{"formula": "Mg2ZrO4", "sg": "C2/m", "xc": "CAM-B3LYP", "calculated electronic band gap [eV]": 8.77}
{"formula": "Hf3CO2", "sg": "I4/mmm", "xc": "rSCAN", "cell volume per atom [A^3/atom]": 11.9}
{"formula": "ordered LiTaSe0.5S1.5", "sg": "P3m1", "xc": "HSE06", "calculated electronic band gap [eV]": 1.09}
{"formula": "Mg3Zn4S5Se2", "sg": "R3m", "xc": "LMBJ", "electron effective mass [m_e]": 0.29}
{"formula": "Tl2Na2TiTe4", "sg": "C222", "case": "on the lattice of Cs2Na2TiTe4", "xc": "HSE06", "average nearest-neighbor distance [Å]": 2.877, "average distance from the Tl site to its 14 nearest neighbors [Å]": 4.228}
{"formula": "beta1-Cu3Al", "sg": "Fm-3m", "case": "+2% uniaxial strain along [001]", "xc": "mBEEF", "DOS within ~0.2 eV of E_F [states/eV per atom]": 0.254, "average v_F [10⁵ m/s]": 12.35}
{"formula": "ordered Hf0.25Zr0.25Ti0.5S2", "sg": "P3m1", "case": "-2% uniaxial strain along [11-20]", "xc": "HISS", "calculated electronic band gap [eV]": 1.32}
{"formula": "Ca6PtAg", "sg": "Amm2", "case": "+0.75% uniaxial strain along [010]", "xc": "r2SCAN", "cell volume per atom [A^3/atom]": 32.5}